Calculated properties

monoclinic S4TiW (Cm) / LDA / mean density of states in a window of roughly ±0.2 eV centred on E_F: 0.550 states/eV per atom
monoclinic Sr3V2O8 (strontium orthovanadate) (C2), +1.6% (001) biaxial strain, out-of-plane dimension fixed / HSE06 / calculated minimum direct band gap: 5.400 eV; vs measured: unstrained Sr3V2O8 (rhombohedral, R-3m): optical gap 3.85 eV (fundamental absorption boundary, optical absorption)
hexagonal Co2Cu3Mo (P-6m2) / r2SCAN / magnetization M: 0.62 μ_B/atom
orthorhombic Cu2MnS4Ti (Fmm2) / r2SCAN (remark: doubtful) / orientationally averaged effective hole mass (harmonic average): 1.232 mₑ